{"compound": "RuTi", "space_group": "Pm-3m", "system": "F migration by the interstitial mechanism", "method": "r²SCAN + harmonic transition-state theory", "remark": "not checked against measurements; most of the impurity would be trapped at vacancies, so a measured diffusivity would be lower", "log₁₀[D(100 °C)/(m² s⁻¹)]": -16.1, "log₁₀[D(400 °C)/(m² s⁻¹)]": -12.3, "log₁₀[D(800 °C)/(m² s⁻¹)]": -10.5, "diffusion activation energy Q (from the slope of the Arrhenius plot at 400 °C) [eV]": 0.64, "log₁₀ of the diffusivity prefactor in m²/s at 400 °C": -7.5}
{"compound": "amorphous In-Ga-Zn oxide (In:Ga:Zn = 3:2:1)", "system": "In atom (bonded to 6 O; 3.58 Å from the defect) at an O vacancy holding one H (charge -1; as H on metal; the missing O was bonded to 1 In, 2 Ga and 1 Zn; nearest metals Ga at 1.8 Å, In at 1.9 Å, Ga at 2.3 Å, Zn at 2.3 Å and Ga at 3.5 Å)", "method": "r2SCAN meta-GGA", "remark": "such values missed their lab check, which had only other elements; a learned potential made the glass; metals trap two of the electrons, and in HSE06 such forms are almost never as stable as charge +1", "nuclear quadrupole interaction constant C_Q(¹¹⁵In) [MHz]": 144, "quadrupolar asymmetry": 0.48}